| crystal | space group | case | theory | remark | result |
|---|---|---|---|---|---|
| 4H-SiC | P63mc | Mg on Si's site next to interstitial F, on the quasi-cubic site of Si, net spin 1 μB at charge 0 and 0 μB at charge -1 | DFT-HSE06 | such values missed their lab check | emission width at 0 K (electron capture at charge 0) 0.31 eV |
| cubic BAs | F-43m | As on B's site, net spin 0 μB at charge +2 and 1 μB at charge +1 | DFT-HSE06 | such values missed their lab check | emission width at 0 K (electron capture at charge +2) 0.11 eV; emission width at 0 K (hole capture at charge +1) 0.12 eV |
| gallium(III) nitride (GaN) | - | P atom occupying a N lattice site adjacent to a Ga-site vacancy, N↑ − N↓ equivalent to 0 μB at q = -1 and 1 μB at q = -2 | HISS | the same atoms are lower as another defect; a lower electronic state was found; such values missed their lab check | emission width at 0 K (hole capture at charge -2) 0.31 eV |
| α-Al2O3 | R-3c | Mg on Al's site next to interstitial H, net spin 2 μB at charge +2 and 1 μB at charge +1 | DD-r2SCAN | it has rearranged away from the named sites; one charge is never the lowest (negative U); such values missed their lab check | emission width at 0 K (electron capture at charge +2) 0.79 eV |
| β-Ga2O3 | C2/m | As on Ga's site, on the Ga site with 6 O neighbours at a mean 2.00 Å, net spin 1 μB at charge +1 and 0 μB at charge 0, in a metastable form at charge +1 | DFT-HSE06 | one charge is never the lowest (negative U); the host also self-traps holes; such values missed their lab check | emission width at 0 K (hole capture at charge 0) 0.55 eV |
| alpha-quartz silicon dioxide | - | B atom occupying a Si lattice site adjacent to a Ge atom occupying a Si lattice site, M_tot = 1 μ_B at q = -2, M_tot = 0 μ_B at q = -3, metastable state at q = -2 | DFT-HSE06 | it has rearranged away from the named sites; one charge is never the lowest (negative U); the pair isn't bound at some charges; an unsure charge correction; such values missed their lab check | emission width at 0 K (electron capture at charge -2) 0.68 eV; emission width at 0 K (hole capture at charge -3) 0.63 eV |
| rutile titania | P4_2/mnm | Fe atom occupying a Ti lattice site, N↑ − N↓ equivalent to 5 μB at q = -1 and 4 μB at q = -2 | DD-r2SCAN | depends on the cell's size; the host also self-traps holes; such values missed their lab check | emission width at 0 K (hole capture at charge -2) 0.48 eV |
| aluminium nitride (AlN) | - | Cr atom occupying an Al lattice site, N↑ − N↓ equivalent to 3 μB at q = 0 and 4 μB at q = -1 | DFT-HSE06 | such values missed their lab check | emission width at 0 K (electron capture at charge 0) 0.60 eV; emission width at 0 K (hole capture at charge -1) 0.59 eV |
| C | Fd-3m | Cr on C's site, net spin 2 μB at charge 0 and 1 μB at charge -1 | DFT-HSE06 | such values missed their lab check | emission width at 0 K (electron capture at charge 0) 0.12 eV; emission width at 0 K (hole capture at charge -1) 0.12 eV |
| monoclinic hafnium dioxide | P2_1/c | Ti atom occupying a Hf lattice site adjacent to N in an interstitial position, M_tot = 1 μ_B at q = -2, M_tot = 0 μ_B at q = -3, metastable state at q = -2 | DFT-HSE06 | one charge is never the lowest (negative U); the same atoms are lower as another defect; the host also self-traps holes; such values missed their lab check | emission width at 0 K (hole capture at charge -3) 0.51 eV |
| tetragonal SrTiO3 | I4/mcm | Ru on Ti's site, net spin 3 μB at charge +1 and 2 μB at charge 0 | DFT-r2SCAN | depends on the cell's size; may include a distortion of the host itself; such values missed their lab check | emission width at 0 K (hole capture at charge 0) 0.49 eV |
| elemental silicon (Si) | - | Al on a lattice site adjacent to Te on a lattice site, N↑ − N↓ equivalent to 0 μB at q = +1 and 1 μB at q = 0 | DFT-r2SCAN | depends on the cell's size; such values missed their lab check | emission width at 0 K (hole capture at charge 0) 0.05 eV |
| monoclinic zirconium oxide | P2_1/c | Bi atom occupying a Zr lattice site, N↑ − N↓ equivalent to 1 μB at q = 0 and 0 μB at q = -1 | HISS | one charge is never the lowest (negative U); the host also self-traps holes; such values missed their lab check | emission width at 0 K (hole capture at charge -1) 0.56 eV |
| zircon-type hafnium orthosilicate | - | N atom occupying an O lattice site, M_tot = 1 μ_B at q = +2, M_tot = 0 μ_B at q = +1, metastable state at q = +2 | HISS | one charge is never the lowest (negative U); the same atoms are lower as another defect; the spin is unsure; such values missed their lab check | emission width at 0 K (electron capture at charge +2) 0.65 eV |
| hexagonal La2O3 | P-3m1 | interstitial O, net spin 0 μB at charge 0 and 1 μB at charge -1, in a metastable form at charge -1 | DFT-HSE06 | one charge is never the lowest (negative U); the host also self-traps holes; such values missed their lab check | emission width at 0 K (hole capture at charge -1) 0.48 eV |
| hafnium zirconate (HfZrO4) | Pc | C atom occupying an O lattice site, on the O sublattice with 2 Hf and 2 Zr neighbours, average bond length 2.19 Å, total magnetization 0 μB for q = +2 and 1 μB for q = +1, in a metastable structure at q = +1 | HISS | it has rearranged away from the named sites; one charge is never the lowest (negative U); the host also self-traps holes; such values missed their lab check | emission width at 0 K (hole capture at charge +1) 0.51 eV |